Calculated properties

Formula; Symmetry; System; Theory; Remark; γ_surf [J/m²]
Ir2Si; Pnma; (100) surface, 5.3 Å film; HSEsol; doubtful: it includes the strain energy of another functional's geometry; 2.86
(0001)-oriented rhombohedral Ag₄Cu surface; R3̄m; 11.4-Å-thick slab; HSE12s; doubtful: it includes the strain energy of another functional's geometry; 0.75